Computed values

Crystal  Space group  Method  Remark  Enthalpy of mixing ΔH$_{mix}$ from the F$\bar{4}$3m end members BN and AlN [meV per atom]
AlBN2  P-4m2  GGA-PBEsol  doubtful: the cell and its end members may not have kept one structure  335.9